| formula | symmetry | functional | remark | result |
|---|---|---|---|---|
| CaFe4Sb12 skutterudite | - | DFT-r2SCAN | - | avg. Bader vol. (Ca) 14.9 Å³; avg. Bader vol. (Fe) 13.5 Å³; avg. Bader vol. (Sb) 26.7 Å³ |
| Sr3Ag4In7 | C2/m | DFT-r2SCAN | - | ρ × λ (worst axis) 30.4 ×10⁻¹⁶ Ω m² |
| Ni5GeS2 | I4/mmm | r²SCAN+rVV10 | metallic, and in good metals electrons carry most of the heat | Pugh ratio (K/G) 1.50; longitudinal sound velocity 4.35 km/s; transverse sound velocity 2.59 km/s; mean sound velocity vm 2.87 km/s; Debye temperature θD 359 K; minimum phonon thermal conductivity 0.94 W/(m·K) |
| MnNiPtIn | F-43m | DFT-r2SCAN | - | density of electronic states at εF 0.62 per eV per atom |
| GdBi3O4Br4 | P4mm | r²SCAN+rVV10 | - | net magnetic moment μ 0.00 μB/atom |
| Cs2YbBrCl3 | I4mm | r²SCAN+rVV10 | - | n(Cs 5p) per atom summed over filled states 6.0; normalized first moment of the occupied Cs 5p projected density of states about the VBM -10.76 eV; n(Yb 5d) per atom summed over filled states 1.0; normalized first moment of the occupied Yb 5d projected density of states about the VBM -6.23 eV; n(Yb 4f) per atom summed over filled states 13.9; normalized first moment of the occupied Yb 4f projected density of states about the VBM -0.07 eV |
| MgIrGa4 | Pmma | DFT-r2SCAN | - | ratio of absorption cross-section to particle volume for a small sphere suspended in water at wavelengths of 400 to 700 nm 8.7 μm²/μm³; ratio of absorption cross-section to particle volume for a small sphere suspended in water at wavelengths of 700 to 1350 nm 3.9 μm²/μm³ |
| AgW3O9F | Cc | r²SCAN shifted to the HSE06 gap | - | long-wavelength refractive index 2.28; ion-clamped dielectric constant 5.18; real refractive index (589 nm) 2.42; long-wavelength Δn 0.136; refractive-index anisotropy at 589 nm 0.202; Abbe no. 8.9 |
| HfNiPtGa | F-43m | DFT-r2SCAN | - | mass per unit volume 13.7 g/cc |
| SrCa2Ni | C2/m | DFT-r2SCAN | - | C11 38.1 GPa; C12 17.8 GPa; C13 9.3 GPa; C22 39.0 GPa; C23 16.1 GPa; C33 29.5 GPa |
| SrMgAgGa2 | Imm2 | DFT-r2SCAN | metallic, and in good metals electrons carry most of the heat | Pugh ratio (K/G) 1.86; longitudinal sound velocity 4.15 km/s; transverse sound velocity 2.32 km/s; mean sound velocity vm 2.59 km/s; Debye temperature θD 273 K; minimum phonon thermal conductivity 0.61 W/(m·K) |
| Ca3Ta3VN8 | R-3m | DFT-r2SCAN | - | mean atomic volume 12.4 Å³ per atom |
| CaPtAl11 | C2/m | DFT-r2SCAN | - | mean atoms-in-molecules (AIM) charge on Ca 1.34 e; mean atoms-in-molecules (AIM) charge on Pt -4.03 e; mean atoms-in-molecules (AIM) charge on Al 0.24 e |
| NaLi2Rh3O6 | C2/m | DFT-r2SCAN | - | electron m* (∥ b) 0.92 mₑ; me* (16° from c*) 1.4 mₑ; electron effective mass at 16° from the a axis 3.2 mₑ |
| Ru5RhGa6 | Immm | DFT-r2SCAN | - | net magnetic moment μ 0.04 μB/atom |
| UH8C14O6 | C2/m | r²SCAN+rVV10 | - | mh* (DOS) 4.3 mₑ; effective valence band density of states (300 K) 2.2e+20 cm^-3; ΔE(VB1–VB2) 0.41 eV |